Computed values

Si16Te84 glass; r²SCAN+rVV10 (remark: a learned potential made the glass; its conductivities tend to be high); κ_min (Cahill-Pohl, 300 K): 0.23 W/(m K); high-temperature amorphous limit of thermal conductivity (Cahill–Pohl): 0.23 W/(m K); longitudinal sound velocity: 2.18 km s⁻¹; transverse sound velocity: 1.19 km s⁻¹
Si0.61Ca0.39O0.723N0.591 glass; r²SCAN+rVV10 (remark: a learned potential made the glass); κ_min (Cahill-Pohl, 300 K): 1.2 W/(m K); high-temperature amorphous limit of thermal conductivity (Cahill–Pohl): 1.5 W/(m K); longitudinal sound velocity: 7.08 km s⁻¹; transverse sound velocity: 3.92 km s⁻¹